First-principles data

Within LAK on r2SCAN geometries, an In atom (bonded to 5 O; 2.59 Å from the defect) at an O vacancy holding two H (charge +2; as one H on metal and a hydroxyl; the missing O was bonded to 2 In and 1 Ga; nearest metals Ga at 1.8 Å, In at 2.1 Å, In at 3.0 Å, Ga at 3.7 Å and Ga at 3.7 Å) in amorphous InGaZnO4 (remark: such values missed their lab check, which had only other elements; a learned potential made the glass) is found to have a quadrupole coupling C_Q of ¹¹⁵In of 248 MHz.